{"compound": "BiHf2NaO6", "space_group": "Imm2", "method": "G0W0+BSE", "ground-state direct-exciton binding energy [eV]": 0.421, "first bright exciton energy E_X [eV]": 4.285, "real part of the complex refractive index at 589 nm with excitonic effects": 2.380}
{"compound": "La2MgO6Ti", "space_group": "C2/m", "system": "under uniaxial strain of +2.4% in the [001] direction", "method": "HSE06+BSE", "remark": "doubtful", "ground-state direct-exciton binding energy [eV]": 0.764, "first bright exciton energy E_X [eV]": 4.214, "real part of the complex refractive index at 589 nm with excitonic effects": 2.284}
{"compound": "silicon dioxide (SiO2)", "space_group": "P21/c", "method": "HSE06+BSE", "ground-state direct-exciton binding energy [eV]": 1.257, "real part of the complex refractive index at 589 nm with excitonic effects": 1.550, "experimental value": "SiO2 (quartz, P3121): refractive index 1.543 (single crystal, at 755 nm); SiO2 (α-quartz, P3121): exciton binding energy 0.6 eV (single crystal, approximate, absorption edge minus first exciton peak)"}
{"compound": "KSSeY", "space_group": "R3m", "method": "HSE06+BSE", "ground-state direct-exciton binding energy [eV]": 0.539, "first bright exciton energy E_X [eV]": 3.206, "real part of the complex refractive index at 589 nm with excitonic effects": 2.527}
{"compound": "lithia (Li2O)", "space_group": "P42/mnm", "method": "HSE06+BSE", "ground-state direct-exciton binding energy [eV]": 0.688, "first bright exciton energy E_X [eV]": 4.507, "real part of the complex refractive index at 589 nm with excitonic effects": 1.872, "experimental value": "Li2O (Fm-3m): refractive index 1.64 (at 590 nm)"}
{"compound": "Ca2O4Ti", "space_group": "Pbam", "method": "HSE06+BSE", "ground-state direct-exciton binding energy [eV]": 0.948, "first bright exciton energy E_X [eV]": 3.607, "real part of the complex refractive index at 589 nm with excitonic effects": 2.152}
{"compound": "aluminium niobate (AlNbO4)", "space_group": "I41md", "system": "[001]–[100] shear strain: +1.5%", "method": "HSE06+BSE", "ground-state direct-exciton binding energy [eV]": 0.616, "real part of the complex refractive index at 589 nm with excitonic effects": 2.275}
{"compound": "TiGe2O6", "space_group": "P-31m", "system": "on the lattice of TiSn2O6", "method": "HSE06+BSE", "ground-state direct-exciton binding energy [eV]": 0.570, "first bright exciton energy E_X [eV]": 2.657}
{"compound": "double perovskite Ba2NbO6Sc", "method": "HSE06+BSE", "ground-state direct-exciton binding energy [eV]": 0.514, "real part of the complex refractive index at 589 nm with excitonic effects": 2.324}
{"compound": "CsC2O2", "space_group": "C2/m", "system": "-2.4% uniaxial strain along [010]", "method": "HSE06+BSE", "ground-state direct-exciton binding energy [eV]": 2.895}
{"compound": "rhombohedral LN", "space_group": "R3c", "method": "HSE06+BSE", "ground-state direct-exciton binding energy [eV]": 0.861, "first bright exciton energy E_X [eV]": 4.434, "real part of the complex refractive index at 589 nm with excitonic effects": 2.307, "experimental value": "refractive index 2.29 (single crystal, at 633 nm, listed as n0)"}
{"compound": "scheelite-type strontium molybdate(VI)", "method": "HSE06+BSE", "ground-state direct-exciton binding energy [eV]": 1.750, "first bright exciton energy E_X [eV]": 3.814, "real part of the complex refractive index at 589 nm with excitonic effects": 2.026, "experimental value": "refractive index 1.94 (scheelite, single crystal)"}
{"compound": "tantalum(V) oxide (Ta2O5)", "space_group": "Pmmn", "method": "HSE06+BSE", "ground-state direct-exciton binding energy [eV]": 0.593, "real part of the complex refractive index at 589 nm with excitonic effects": 2.277, "experimental value": "Ta2O5 (phase not stated): refractive index 2.24 (single crystal, at 514.5 nm)"}
{"compound": "PS", "space_group": "C2/c", "system": "pressure: 1 GPa", "method": "HSE06+BSE", "ground-state direct-exciton binding energy [eV]": 0.493, "first bright exciton energy E_X [eV]": 2.442}
{"compound": "GeMgO8P2", "space_group": "C2/m", "system": "ε = +2% along [001], all other strain components zero", "method": "HSE06+BSE", "ground-state direct-exciton binding energy [eV]": 0.845, "real part of the complex refractive index at 589 nm with excitonic effects": 1.779}
{"compound": "AlB4N5", "space_group": "I-4m2", "system": "under uniaxial strain of -1% in the [110] direction", "method": "G0W0+BSE", "ground-state direct-exciton binding energy [eV]": 0.379, "real part of the complex refractive index at 589 nm with excitonic effects": 2.139}
{"compound": "FeLiO6Zr2", "space_group": "R3", "method": "G0W0+BSE", "ground-state direct-exciton binding energy [eV]": 1.006, "first bright exciton energy E_X [eV]": 3.623, "real part of the complex refractive index at 589 nm with excitonic effects": 2.168}
{"compound": "Cl2CuRb", "space_group": "C2/m", "method": "HSE06+BSE", "ground-state direct-exciton binding energy [eV]": 2.658, "first bright exciton energy E_X [eV]": 3.680}
{"compound": "AlClS", "space_group": "P3m1", "method": "HSE06+BSE", "ground-state direct-exciton binding energy [eV]": 0.758, "first bright exciton energy E_X [eV]": 4.569, "real part of the complex refractive index at 589 nm with excitonic effects": 2.036}
{"compound": "CdMg3O4", "space_group": "Imm2", "system": "constrained to the Mg3ZnO4 lattice", "method": "HSE06+BSE", "ground-state direct-exciton binding energy [eV]": 0.524, "real part of the complex refractive index at 589 nm with excitonic effects": 1.869}
{"compound": "F6SnSr", "space_group": "Fm-3m", "method": "HSE06+BSE", "ground-state direct-exciton binding energy [eV]": 3.301, "first bright exciton energy E_X [eV]": 5.534, "real part of the complex refractive index at 589 nm with excitonic effects": 1.422}
{"compound": "FOP", "space_group": "Pna21", "method": "G0W0+BSE", "ground-state direct-exciton binding energy [eV]": 1.212, "first bright exciton energy E_X [eV]": 5.026, "real part of the complex refractive index at 589 nm with excitonic effects": 1.691}
{"compound": "gallium orthophosphate (GaPO4)", "space_group": "I-4", "method": "HSE06+BSE", "ground-state direct-exciton binding energy [eV]": 1.421, "first bright exciton energy E_X [eV]": 6.068, "real part of the complex refractive index at 589 nm with excitonic effects": 1.654, "experimental value": "GaPO4 (cristobalite type): refractive index 1.56 (at 589 nm)"}
{"compound": "Ge2HfO8Ti", "space_group": "I-4", "system": "pressure: 4 GPa", "method": "HSE06+BSE", "ground-state direct-exciton binding energy [eV]": 0.632, "first bright exciton energy E_X [eV]": 3.756, "real part of the complex refractive index at 589 nm with excitonic effects": 2.307}